formula  system  theory  remark  result
amorphous Al2O3 with 7.2 OH per nm²  Ti atom (bonded to 4 F, and to 3 O of the surface) of intact adsorbed TiF4, coverage 0.90 per nm²  r²SCAN on r²SCAN+rVV10 geometries  one small patch, and a learned potential made the glass; the surface is metastable, as it has a lower form; partly dissociated, with a bond stretched by over 18%; a bond of the surface opens  atoms-in-molecules (AIM) charge on Ti in the ground state 2.42 e
orthorhombic Hf0.5Zr0.5O2 capacitor with TiN(111) electrodes  Ti atom (bonded to 3 N at 2.05 to 2.10 Å, 2 O at 2.27 to 2.32 Å and 1 Zr at 3.53 Å; in the electrode's outer plane that the polarization points towards) in a stack  r²SCAN  one small model of the interface; the stack's own moments are left out  titanium net charge from Bader partitioning of the ground-state density 1.41 e